r2SCAN ΔSCF on r2SCAN+rVV10 geometries predicts that a C atom (in C3H7Si; bonded to 3 H and C) of reacted Si(nPr)Cl3 (split into C3H7Si (on W) and 3 × Cl (on W)) on pristine W(110) (adsorbate coverage of 0.88 per nm²) (remark: not checked against measurements; other products may be lower) has an initial-state part of the C 1s shift (relative to C bonded to 3 H and C in gaseous Si(nPr)Cl3, after adding the adsorbate-free surface's work function) of 0.32 eV. r2SCAN ΔSCF on r2SCAN+rVV10 geometries gives a C atom (bonded to H, 2 C and Co; one of 5 alike) of intact adsorbed CoCp(CO)2 on hydroxylated monoclinic HfO2(-111), with 2.3 terminal OH and 2.3 bridging OH per nm² (coverage 0.76 per nm²) (remark: not checked against measurements; a bond of the surface opens) an initial-state part of the C 1s shift (relative to C bonded to H, 2 C and Co in gaseous CoCp(CO)2) of 0.06 eV. r2SCAN ΔSCF on r2SCAN+rVV10 geometries gives a C atom (in C10H9Ru; bonded to H, 2 C and Ru; one of 7 alike) of the adsorbed product of the step RuCp2 → C10H9Ru* + H* (RuCp2 dissociates at a C-H bond of a ring) on bare Ru(0001) (coverage 0.99 per nm²) (remark: not checked against measurements; the product may have lower forms) an initial-state part of the C 1s shift (relative to C bonded to H, 2 C and Ru in gaseous RuCp2, after adding the adsorbate-free surface's work function) of 1.47 eV. r2SCAN ΔSCF on r2SCAN+rVV10 geometries predicts that a C atom (in C5H7O; bonded to H and 2 C) of reacted acetylacetone (enol) (split into C5H7O (on Si) and OH (on Si)) on clean Si(100)-p(2×2) with buckled dimers (adsorbate coverage of 0.85 per nm²) (remark: not checked against measurements; other products may be lower) has an initial-state part of the C 1s shift (relative to C bonded to H and 2 C in gaseous Hacac) of 2.05 eV. r2SCAN ΔSCF on r2SCAN+rVV10 geometries gives a C atom (in C3H7Cl2Si; bonded to 2 H and 2 C) of reacted Si(nPr)Cl3 (split into C3H7Cl2Si (on Ti) and Cl (on Ti)) on bare TiN(100) (coverage 0.86 per nm²) (remark: not checked against measurements; other products may be lower) an initial-state part of the C 1s shift (relative to C bonded to 2 H and 2 C in gaseous Si(nPr)Cl3, after adding the adsorbate-free surface's work function) of -1.21 eV. r2SCAN ΔSCF on r2SCAN+rVV10 geometries predicts that a C atom (bonded to H, 2 C and Ru; one of 8 alike) of intact adsorbed RuCp2 on bare RuAl(110) (coverage 1.00 per nm²) (remark: not checked against measurements; at best metastable, as a reacted form is lower) has an initial-state part of the C 1s shift (relative to C bonded to H, 2 C and Ru in gaseous RuCp2, after adding the adsorbate-free surface's work function) of 1.34 eV. r2SCAN ΔSCF on r2SCAN+rVV10 geometries predicts that a C atom (bonded to 2 H and 2 C; one of 2 alike) of intact adsorbed Ru(EtCp)2 on pristine Ir(111) (adsorbate coverage of 0.98 per nm²) (remark: not checked against measurements; partly dissociated, with a bond stretched by over 18%; at best metastable, as a reacted form is lower) has an initial-state part of the C 1s shift (relative to C bonded to 2 H and 2 C in gaseous Ru(EtCp)2, after adding the adsorbate-free surface's work function) of 2.01 eV. r2SCAN ΔSCF on r2SCAN+rVV10 geometries predicts that a C atom (in CH3Zn; bonded to 3 H and Zn) of reacted ZnMe2 (split into CH3Zn (on Al and Ni) and CH3 (on Al and Ni)) on bare NiAl(110) (coverage 1.08 per nm²) (remark: not checked against measurements; other products may be lower) has an initial-state part of the C 1s shift (relative to C bonded to 3 H and Zn in gaseous ZnMe2, after adding the adsorbate-free surface's work function) of 0.49 eV.